Calculated properties

a-GaZnO (Ga:Zn = 1:2), Zn atom (bonded to 4 O; 3.11 Å from the defect) at an O vacancy (charge +2; the missing O was bonded to 1 Ga and 2 Zn; nearest metals Zn at 2.3 Å, Zn at 2.6 Å, Ga at 2.9 Å, Zn at 3.1 Å and Zn at 3.1 Å) / r2SCAN (remark: such values missed their lab check; a learned potential made the glass; the sign means little, as η is near 1) / quadrupole coupling C_Q of ⁶⁷Zn 17.1 MHz / field-gradient asymmetry η 0.96